BaZrAsPO8 (Cm), -0.8% biaxial strain in the (001) plane
functional: PBEsol
lowest optical-branch frequency at the BZ center (negative for an imaginary mode): -34.97 cm⁻¹
average ε<sub>∞</sub>: 3.244
zero-frequency electronic refractive index (directional average): 1.801

lead manganese fluoride (PbMnF<sub>6</sub>) (R-3, #148), on the lattice of PbReF6
functional: PBEsol
⟨d<sub>NN</sub>⟩: 1.894 angstrom
mean bond length between the Mn site and its 6 nearest neighbours: 1.816 angstrom

cadmium mercury sulfide (Cd<sub>2</sub>HgS<sub>3</sub>) (P6<sub>3</sub>mc, #186)
functional: Stillinger-Weber (force field)
remark: without LO-TO splitting
highest phonon wavenumber at q = 0 (without LO–TO splitting): 376 cm⁻¹

FeNi2Cu (P4/mmm)
functional: PET-OMat-S (machine-learned potential)
Hill shear modulus: 73.71 GPa
E<sub>Hill</sub>: 192.0 GPa
c<sub>11</sub>: 276.4 GPa
c<sub>12</sub>: 65.90 GPa
c<sub>13</sub>: 137.1 GPa
c<sub>33</sub>: 223.7 GPa

calcium hafnium nitride (CaHfN<sub>2</sub>) (I4<sub>1</sub>/amd, #141)
functional: PET-OMAD-S (machine-learned potential)
volume per atom: 12.6 Å^3/atom

Pt<sub>2</sub>SnS<sub>2</sub>Te<sub>4</sub> (C2/m, #12)
functional: r2SCAN+D3(BJ)
volume per atom: 24.9 Å^3/atom

B1 AlN, +2.4% biaxial strain in the (001) plane
functional: LDA
calculated band gap E<sub>g</sub>: 3.92 eV
observed: unstrained AlN (phase not stated): band gap 6.2 eV (extrapolated to 0 K, Varshni fit)

Sr4GeTeI2 (P2/m)
functional: optB88-vdW
lowest optical-branch frequency at the BZ center (negative for an imaginary mode): 39.66 cm⁻¹